Simulation summary

At the r2SCAN level, a Zn atom (neighbours O at 1.91, 1.98, 2.08 and 2.24 Å; H at 1.79 Å; nearest metal In at 3.08 Å; 1.79 Å from the defect) at interstitial H (charge -1; as H on metal; nearest metals Zn at 1.8 Å, In at 2.0 Å, Ga at 2.8 Å, Ga at 3.1 Å and In at 3.2 Å) in InGaZnO4 in the amorphous state (remark: not checked against measurements; a learned potential made the glass; usually not the lowest form at this charge; without the cell's charged background, about 0.2 eV higher per unit of positive charge; with the core hole its sign may differ) shows an initial-state zinc 1s core-electron binding energy minus its mean value in the film without defects of 0.12 eV and a defect-induced initial-state shift in the Zn 1s binding energy of the same atom of 0.40 eV.